Simulation summary

r²SCAN gives B₄NbTi (P6/mmm) a cell volume per atom of 8.9 Å^3/atom.
r2SCAN+rVV10 gives LaCoB (P4/nmm) a density of 6.51 g/cm³, a ΔE vs. competing phases of -2 meV per atom, a cohesive energy of the solid of 5.54 eV atom⁻¹ and a density of states at the Fermi energy of 0.51 per eV per atom.
r²SCAN predicts that Cu₂S₂Se₂SiZn (C2) has a bulk modulus B of 80 GPa.
r2SCAN+rVV10 gives InGeTe (R-3m) a formation energy from the elements of -0.26 eV atom⁻¹.
r²SCAN gives FeLi₂₄Nb₇O₃₂ (R3m) a shear modulus of 65 GPa and an elastic modulus of 161 GPa.
In the lab, the (100) surface of MgO (Fm-3m) shows an ionisation energy of 6.7 eV (rock-salt, (100) face). r2SCAN+U gives the (100) surface of MgO (Fm-3m) an ionization potential (IP) of 5.44 eV.
r²SCAN gives LiRh2Zn3 (Cmmm) a cell volume per atom of 13.4 Å^3/atom.
DFT-LDA predicts that MnP-type palladium monogermanide has a shear modulus of 57 GPa and an elastic modulus of 151 GPa.
r²SCAN predicts that a (221)-oriented MoV₂W surface (Fm3̄m) has a work function Φ of 4.21 eV.
r2SCAN+rVV10 predicts that a (001) slab of Y₂O₂Te (yttrium oxytelluride) (I4/mmm) has an electron affinity (semilocal DFT) of 4.77 eV and a semilocal IP of 6.20 eV.
r²SCAN gives a (100)-oriented AlN₃SiSr surface (P2₁) an ionization potential (IP) of 3.60 eV.
r²SCAN predicts that EuO₆RhSr₃ (R3̄c) has a magnetization M of 0.00 μB/atom.
r2SCAN+rVV10 gives BrFGe (P2₁2₁2₁) a cell volume per atom of 24.1 Å^3/atom.
r²SCAN predicts that a (001)-oriented FeB-type thorium monosilicide surface has a surface energy σ of 1.13 J/m2.
r²SCAN gives Al₈C₄CdNi₄Ti₁₂ (F4̄3m) (without spin polarization) a formation energy from the elements of -0.56 eV atom⁻¹.
r²SCAN predicts that Ti2Ni3Ir3 (Pmmm) has a shear modulus of 136 GPa and an elastic modulus of 347 GPa.
r2SCAN+rVV10 gives a (110)-oriented CuSb₃Ti₂ surface (P4̄m2) a work function Φ of 4.71 eV.
the study of a defect (r2SCAN+rVV10, against HSE06's band edges, with one trapped carrier's self-interaction removed) predicts that Ag on Mg's site in NiAs-type MgTe (P63/mmc) has a defect formation energy for a midgap Fermi level, minimized over the allowed atomic chemical potentials of 0.41 eV.
r²SCAN gives NTi₄ (Pmna) a formation energy from the elements of -0.85 eV atom⁻¹.
r2SCAN+rVV10 gives the (100) surface of WSi15F64 (P-43m) a surface energy σ of 0.12 J/m2.
DFT-LDA predicts that a (112̄0)-oriented B₂LaNi₈Sr surface (P6/mmm) (without spin polarization) has a work function Φ of 3.95 eV.
r²SCAN gives a (101̄2)-oriented La₄S₃Te surface (P6₃/mmc) a work function Φ of 2.82 eV.
r2SCAN+rVV10 gives MoTa₅ (P4/mmm) a density of 15.90 g/cm³, a ΔE vs. competing phases of 15 meV per atom, a cohesive energy of the solid of 8.02 eV atom⁻¹ and a density of states at the Fermi energy of 1.04 per eV per atom.
RPBE gives a (001)-oriented BiTl surface (P2₁/m) a surface energy σ of 0.03 J/m2.